First-principles data

Task: estimate the DFT (r2SCAN) result for Au4La3Ni2 (No. 12).
Answer: lanthanum 5d occupation number per atom 2.2, EF-referenced center of mass of the occupied La 5d partial DOS -2.70 eV, lanthanum 4f occupation number per atom 0.2, EF-referenced center of mass of the occupied La 4f partial DOS -2.23 eV, nickel 3d occupation number per atom 8.9 and EF-referenced center of mass of the occupied Ni 3d partial DOS -1.30 eV

Task: estimate the r²SCAN+U result for CoF3Rb (No. 63).
Answer: rubidium 4p occupation number per atom 6.0, mean energy of the filled rubidium 4p states measured from the valence band edge -8.86 eV, cobalt 3d occupation number per atom 7.1, mean energy of the filled cobalt 3d states measured from the valence band edge -2.23 eV, fluorine 2p occupation number per atom 5.8 and mean energy of the filled fluorine 2p states measured from the valence band edge -3.62 eV